Computed values

With HSE06+D3, we obtain for GaAlSe$_{3}$ (Cmc2$_{1}$) a lattice parameter along the a axis of 3.776 Å, a b of 19.78 Å, a c-axis lattice parameter of 6.175 Å, a ρ$_{calc}$ of 4.805 g/cm³, a mean NN distance of 2.410 Å and an average spacing between adjacent layers of 9.890 Å. Calculations on Mg2In4AlZnSn4 (I222) with vdW-DF3-opt1 (remark: doubtful: it includes the strain energy of another functional's geometry) yield a mixing enthalpy with respect to Ibam MgIn$_{2}$ZnSn$_{2}$ and Ibam MgIn$_{2}$AlSn$_{2}$ of 1.700 meV per atom. Calculations on Cd incorporated on the Ag sublattice (site 2 of 2) in Mg$_{4}$Ag$_{3}$Ga (P4/mmm) (1 in 12) with HSE yield a ΔE$_{sub}$ of 0.3 eV. With GGA-PBEsol, we obtain for the (010) surface of Pb2SeTe (C2/m) (11.1 Å film) a surface energy per unit area of 0.4 J/m². With PET-OMat-S (machine-learned potential), we obtain for Ge$_{5}$S$_{2}$Se$_{2}$Te (R3m) an atomic volume of 24 Å³ per atom. Calculations on Ti$_{2}$Cr$_{2}$C$_{3}$ (C2/m) with CHGNet 0.3.0 (machine-learned potential) yield an atomic volume of 11 Å³ per atom. With SG4, we obtain for a neutral Pd vacancy defect in Sc$_{4}$Pd$_{2}$NiZn (R$\bar{3}$m) (32-atom cell) an electronic DOS in a window of about ±0.4 eV centered on the Fermi energy of 0.782 states/eV per atom. Calculations on Zr3S (Cmcm) with GGA-PBEsol yield an electronic DOS in a window of about ±0.2 eV centered on the Fermi energy of 0.634 states/eV per atom, an arithmetic mean of the Voigt and Reuss shear moduli of 57.32 GPa, a Hill-averaged Young's modulus of 149.7 GPa, a Poisson's ratio ν$_{H}$ in the Hill approximation of 0.306, a longitudinal sound velocity v$_{l}$ (polycrystalline) of 5.513 km/s and a transverse elastic wave velocity in the polycrystal of 2.916 km/s. With evGW0@PBEsol, we obtain for FeSi$_{2}$ (Cmce) a theoretical widest band gap in the vicinity of the Fermi level of 0.984 eV and a theoretical gap between the highest occupied and lowest unoccupied levels of 0.984 eV. Measurements on it find a band gap of 0.87 eV (β, orthorhombic, 298 K, direct). Calculations on Hf$_{6}$ZrTi$_{2}$ (P6/mmm) with HSE yield an electronic DOS in a window of about ±0.2 eV centered on the Fermi energy of 0.554 states/eV per atom. With GGA-PBEsol, we obtain for In substituting for Al (next to 10 Al and 3 Co) in Co2Al5 (P63/mmc) (1 in 20) an electronic DOS in a window of about ±0.4 eV centered on the Fermi energy of 0.297 states/eV per atom. Calculations on the (010) surface of La2RhSn4 (Amm2) (11.5 Å film) with LDA yield an electronic DOS in a window of about ±0.2 eV centered on the Fermi energy of 0.748 states/eV per atom. Calculations on Se substituting for S (next to 3 Bi) in Ge2Bi2S2Te3 (R3m) (1 in 8) with N12 yield a theoretical widest band gap in the vicinity of the Fermi level of 0.492 eV and a theoretical gap between the highest occupied and lowest unoccupied levels of 0.492 eV. Calculations on In incorporated on the Sn sublattice in ScPt$_{9}$Sn$_{2}$ (P4/mmm) (1 in 4) with optB88-vdW yield an electronic DOS in a window of about ±0.4 eV centered on the Fermi energy of 0.527 states/eV per atom. Calculations on In$_{3}$AlP$_{3}$As (Amm2) with GGA-PBEsol yield an atomic volume of 25 Å³ per atom. With HSE, we obtain for the (11-20) surface of LiSn3BiTe5 (R3m) (4.4 Å film) a theoretical E$_{g}$ (direct) of 1.601 eV.